{"compound": "InAlP2", "space_group": "P-4m2", "system": "Ge on In's site", "method": "HSE", "distance from the Ge atom to its nearest neighbour, P (charge +1) [Å]": 2.37, "displacement of the Ge atom from the lattice site (charge +1) [Å]": 0.00, "distance from the Ge atom to its nearest neighbour, P (charge 0) [Å]": 2.44, "displacement of the Ge atom from the lattice site (charge 0) [Å]": 0.01, "distance from the Ge atom to its nearest neighbour, P (charge -1) [Å]": 2.53, "displacement of the Ge atom from the lattice site (charge -1) [Å]": 0.03}